First-principles data

formula	case	method	remark	standard Gibbs energy difference (products − reactants) at 25 °C [kJ/mol]
aqueous conversion of [Ba(C4H4O6)(H2O)6] (distorted tricapped trigonal prismatic, singlet, ligand bound by 2 alcohol OH and 1 carboxyl O, protonated at coordinated alcohol O ×2) to [Ba(C4H4O6)(H2O)5] (dodecahedral, singlet, ligand bound by 2 alcohol OH and 1 carboxyl O, protonated at coordinated alcohol O ×2)	balanced by liquid water; ligand, in any protonation state: L-tartrate	r2SCAN-D4/SMD//B3LYP-D4 with no outer waters	not checked against measurements	-0.4
aqueous conversion of [Hf(C6H4NO2)(OH)(H2O)5]²⁺ (dodecahedral, singlet, ligand bound by 1 carboxyl O and 1 ring N) to [Hf(C6H4NO2)(OH)(H2O)4]²⁺ (pentagonal bipyramidal, singlet, ligand bound by 1 carboxyl O and 1 ring N)	balanced by liquid water; ligand, in any protonation state: picolinate	LC-ωPBE-D3(BJ)/SMD//B3LYP-D4 with no outer waters	not checked against measurements	-8.2